Calculated properties

DFT (LDA) gives the In2Te3 analogue of monolayer α-In2Se3 (in a form that is polar, but stacked as AbBaC, on its own relaxed lattice) (remark: not checked against measurements; the gap closes away from the polar form, so it's sensitive to the k-mesh) an energy relative to the polar form of 16.41 meV per 5-atom cell.
DFT-PBEsol gives an α-In2Se3-type monolayer of Al2SeTe2 (Se-Al-Te-Al-Te from the bottom) (the polar form is the one with its fourfold metal below, in a form with sixfold metals and the middle anion off-centre, on the polar form's lattice) (remark: not checked against measurements; rough, as the gap is nearly or fully closed; the gap closes away from the polar form, so it's sensitive to the k-mesh) an energy relative to the polar form of -3.82 meV per 5-atom cell.
r2SCAN+rVV10 predicts that an α-In2Se3-type monolayer of In2Se2Te (Se-In-Se-In-Te from the bottom) (the polar form is the one with its fourfold metal below, lowest form kept from a search in a 3×1 cell, on the polar form's lattice, space group P1) (remark: not checked against measurements; rough, as the gap is nearly or fully closed; only roughly relaxed, and may have returned to the polar or another known form) has an energy relative to the polar form of 30.00 meV per 5-atom cell, a magnitude of the electrostatic potential step across it of 0.09 V and a thickness between its outer atomic planes of 6.81 Å.
HSE06 on r2SCAN+rVV10 geometries gives an α-In2Se3-type single layer of AlGaSSe2 whose five atomic planes run Se, Al, S, Ga, Se from the bottom up (the polar form is the one with its fourfold metal below, in the reversed form with its fourfold metal above, on the polar form's lattice) (remark: not checked against measurements; the polar form has no barrier to reversal) an energy relative to the polar form of -339.50 meV per 5-atom cell and an electrostatic potential step (vacuum above minus below) of 2.018 V.